Simulation summary

crystal & space group & expt. & functional & remark & formation energy [eV/atom] \\
\hline
MgSnO₃ & No. 8 & - & PBEsol & - & -2.06 \\
ZrRuP & No. 62 & - & r2SCAN+rVV10 & - & -1.24 \\
ordered CdS₀.₇₅Se₀.₂₅ & No. 38 & - & PBE & - & -0.65 \\
ordered Sc₀.₇₅Al₀.₂₅N & No. 221 & - & PBE & - & -1.63 \\
Li2AgSn2 & I41/amd & - & PBE+D3 & - & -0.32 \\
Sn₄Pt₄S₈Te₇Se & No. 156 & - & LDA & doubtful: it includes the strain energy of another functional's geometry & -0.32 \\
MoPb2 & P6422 & - & MACE-MPA-0 (machine-learned potential) & - & 0.75 \\
KSbO₃ & No. 148 & - & SevenNet-l3i5+D3(BJ) (machine-learned potential) & - & -1.73 \\
La₇RuPdTe₂ & No. 8 & - & PET-MAD-S 1.6 (machine-learned potential) & - & -0.89 \\
YPtZn & No. 107 & - & PBEsol & - & -0.75 \\
ordered Si₀.₅Ge₀.₅ & No. 62 & - & MACE-MPA-0 (machine-learned potential) & - & 0.01 \\
ordered GeS₀.₅Se₀.₅ & No. 11 & - & PBEsol & doubtful: it includes the strain energy of another functional's geometry & -0.23 \\
In2Al2AsPSb2 & Pm & - & PET-MAD-S 1.6 (machine-learned potential) & - & -0.31 \\
Mg₂Cd₂TeSe₃ & No. 5 & - & PET-OMat-S (machine-learned potential) & - & -0.86 \\
Sn₉Pb₃O₁₆ & No. 21 & - & MACE-MPA-0 (machine-learned potential) & - & -1.36 \\
Al₃InGa₂As₆ & No. 1 & - & PBEsol & - & -0.35 \\
Ti₂VN₃ & No. 139 & - & r2SCAN & - & -1.72 \\
In₄TeSeS₂ & No. 8 & - & r2SCAN+rVV10 & doubtful: it includes the strain energy of another functional's geometry & -0.62 \\
ZrSnS₄ & No. 10 & - & LDA & - & -1.12 \\
TaVP₂ & No. 5 & - & PBE & doubtful: it includes the strain energy of another functional's geometry & -0.90 \\
TiMoN₂ & No. 164 & - & LDA & doubtful: it includes the strain energy of another functional's geometry & -1.46 \\
CoFe2O4 & Fd-3m & formation enthalpy = -1088.7 kJ/mol, or -1.6119 eV/atom (cubic, 298 K) & PBE & doubtful & -1.11 \\
delta-GaSe & No. 186 & GaSe (phase not stated): formation enthalpy = -38.5 kcal/mol (298 K) & LDA & doubtful: it includes the strain energy of another functional's geometry & -0.57 \\
KRbTa2O6 & C2/m & - & SevenNet-l3i5 (machine-learned potential) & - & -2.64 \\